First-principles data

r²SCAN gives an O atom (bonded to 1 In and 3 Zn; 3.04 Å from the defect) at an O vacancy holding one H (charge +1; as H on metal; the missing O was bonded to 1 Ga and 3 Zn; nearest metals Zn at 1.8 Å, Zn at 1.9 Å, Zn at 2.6 Å, Ga at 3.0 Å and In at 3.4 Å) in InGaZnO₄ in the amorphous state (remark: such values missed their lab check; a learned potential made the glass) a quadrupole coupling C_Q of ¹⁷O of -2.02 MHz and a field-gradient asymmetry η of 0.40.
r2SCAN with semicore states predicts that an O atom (bonded to 1 Ga and 3 Zn at 1.82 to 2.13 Å) in In-Ga-Zn oxide (amorphous, 1:1:4 metal atomic ratio) (quenched sample no. 3, free of defects) (remark: such values missed their lab check; a learned potential made the glass; the sign means little, as η is near 1) has a quadrupole coupling C_Q of ¹⁷O of 2.72 MHz.